Computed values

low-density a-InGaZnO4 model with ρ = 5.24 g·cm⁻³, O atom (bonded to 1 In, 1 Ga and 1 Zn; 2.71 Å from the defect) at an O vacancy holding one H (charge +1; as H on metal; the missing O was bonded to 2 In, 1 Ga and 1 Zn; nearest metals Ga at 1.8 Å, Zn at 2.0 Å, In at 2.5 Å, In at 3.1 Å and In at 3.7 Å) by r²SCAN (remark: such values missed their lab check; a learned potential made the glass) => oxygen-17 quadrupolar coupling C_Q 5.25 MHz, quadrupole asymmetry parameter η 0.28